Computed values

According to HSE06 hybrid DFT, ordered Mg<sub>0.5</sub>Hg<sub>0.25</sub>Zn<sub>0.25</sub>Po (#31) has a calculated minimum direct band gap of 0.69 eV. At the r2SCAN meta-GGA level, H<sub>2</sub>NaPdRb (#63) shows a ΔH<sub>f</sub> of -0.3 eV per atom. According to HSE06 hybrid DFT, α-quartz silicon(IV) oxide has a calculated E<sub>gap</sub> of 7.8 eV. Experiment gives it a band gap of 9.0 eV (quartz, approximate). At the r2SCAN meta-GGA level, Li3Pd (Fm-3m) shows a theoretical density of 3.65 g/cm^3, an energy relative to competing phases of 6 meV per atom, an energy of cohesion of 2.47 eV per atom and a DOS at the Fermi level of 0.25 per eV per atom. At the PET-OMat, harmonic, on a structure that the potential relaxed and DFT didn't level, Co<sub>3</sub>H<sub>2</sub>O<sub>10</sub>P<sub>2</sub> (#2) shows a MLIP-predicted lowest ω<sub>opt</sub>(Γ) (< 0 if imaginary) of 130 cm^-1, a highest Γ-point phonon frequency without LO-TO splitting (machine-learning potential) of 3232 cm^-1, a lowest cell-doubling zone-boundary phonon frequency (MLIP, imaginary modes shown as negative) of 86 cm^-1, a wavenumber of the largest imaginary mode from a machine-learned force field (written as negative, 0 if absent) of 0 cm^-1, a maximum phonon frequency (machine-learning potential) of 3247 cm^-1 and a first moment of the normalised phonon DOS from a machine-learned potential of 610 cm^-1. At the HSE06 hybrid DFT level, manganese(IV) oxide (#87) shows a magnetization M of 0.0 μB/atom. At the r2SCAN meta-GGA level, H<sub>5</sub>LaPtSr (#187) shows a volume of 15 A^3/atom. At the DFT (PBE) level, half-Heusler lithium zinc arsenide shows a theoretical density of 4.61 g/cm^3 and an energy of cohesion of 2.42 eV per atom. In experiments on it, the density is 4.58 g/cm³ (zincblende). At the r2SCAN meta-GGA level, BaHgPb (#156) shows a bulk modulus B of 30 GPa. At the r²SCAN+U level, bismuth iron oxide (#198) shows a theoretical density of 7.83 g/cm^3 and an energy relative to competing phases of 132 meV per atom. Measurements on BiFeO3 (R3c) find a density of 8.4 g/cm³. At the G0W0 from r²SCAN level, Ba<sub>2</sub>NbO<sub>6</sub>Pr (#14) (remark: 4f levels left out) shows a minimum direct G0W0 band gap (r2SCAN starting point) of 5.03 eV and a difference between the direct and fundamental band gaps (G0W0 from r2SCAN) of 0.06 eV. According to r2SCAN meta-GGA, O<sub>6</sub>SbScSr<sub>2</sub> (#148) has a ΔH<sub>f</sub> of -3.0 eV per atom. At the r2SCAN meta-GGA level, Au<sub>4</sub>Pd<sub>3</sub>Sn (#99) shows a shear elastic modulus of 39 GPa and a Young's modulus E of 109 GPa. At the r2SCAN meta-GGA level, K2Mg5Pb3 (I4/mmm) shows a volume of 30 A^3/atom. According to r²SCAN+rVV10, CaKSe<sub>3</sub>Y (#11) has a theoretical density of 4.03 g/cm^3, an energy relative to competing phases of 32 meV per atom and an energy of cohesion of 4.72 eV per atom. According to r2SCAN meta-GGA, YMnGa (Amm2) has a ΔH<sub>f</sub> of -0.5 eV per atom.